First-principles data

* Hf_Ti defect at a depth of 0.6 Å in Si/Ti-terminated C54-TiSi2(131), axes a < b < c: rev-vdW-DF2 Hf height above the topmost atoms of the clean surface -0.47 angstrom, Hf offset from the lattice site 0.15 angstrom, Hf–Si nearest-neighbour distance 2.60 angstrom, Hf–Ti nearest-neighbour distance 3.16 angstrom, Bader net atomic charge Q(Hf) 1.16 e, largest host-lattice atomic displacement u_max 0.16 angstrom